Computed values

| Formula | Space group | Case | Method | Result |
|---|---|---|---|---|
| BiLuI$_3$Br$_3$ | R3 | - | r2SCAN+D4 | D$_{calc}$ 5.31 g/cm³; energy relative to competing phases 57 meV per atom |
| Zn$_2$SiSe$_4$ | I-4 | - | r2SCAN | E$_f$ -0.69 eV per atom |
| PbBrCl | Pnma | - | r2SCAN+rVV10 | ε$_s$ 45.8 |
| LaScIr2 | Fm-3m | - | r2SCAN | E$_f$ -0.67 eV per atom |
| CrPS | Pmn21 | - | r2SCAN+rVV10 | volume 16.5 Å3/atom |
| HfSnO4 | Cmmm | - | HSE06 | E$_f$ -2.64 eV per atom |
| Ba2Hg | I4/mmm | - | r2SCAN | plasma energy ħω_p (r2SCAN) 3.56 eV; r2SCAN resistivity of a square wire of width 8 nm at room temperature 49.5 uOhm cm; r2SCAN electron-phonon resistivity at 77 K in the Ziman approximation 9.29 uOhm cm; temperature coefficient of the phonon-limited resistivity at room temperature in r2SCAN 0.34 % per K; Drude relaxation time at room temperature (r2SCAN) 9.9 fs; ratio of the largest to the smallest principal resistivity 1.22 |
| AlAsO$_4$ | I4$_1$md | - | DD-r2SCANH with spin-orbit coupling | excess of the smallest direct bandgap over the fundamental bandgap at the DD-r2SCANH level 0.00 eV |
| Ru$_2$MgY$_3$ | P4/mmm | - | r2SCAN+rVV10 | net spin moment 0.00 μB/atom |
| AgSbS$_2$ | Fd-3m | - | r2SCAN+rVV10, averaged at 300 K | ⟨m$_h$*⟩ 0.39 m_e |
| Li2PtTe | F-43m | - | r2SCAN+rVV10 | energy width of the hyperbolic regime 0.00 eV; C* value in CIELAB colour space 3; L* colour parameter 65; a* -2; CIELAB b* -2; lowest of the three principal plasma energies 2.02 eV |
| Hg$_2$MgSr | Fm-3m | wavelength: 633, thickness: 10 | PBEsol, from the optical spectrum | plasma frequency ω$_p$ of the free electrons 6.38 eV |
| Hg$_2$SO$_4$ | C2 | - | r2SCAN+rVV10 | calculated electronic band gap 2.90 eV |
| Ir$_3$ZrB$_2$ | P6/mmm | - | r2SCAN | net spin moment 0.00 μB/atom |
| ScRh3B | Pm-3m | - | phonons alone in r2SCAN, at 300 K | r2SCAN electron mean free path at room temperature 5.1 nm |
| Al$_2$Ga$_2$La | I4/mmm | - | r2SCAN+rVV10 | volume 20.1 Å3/atom |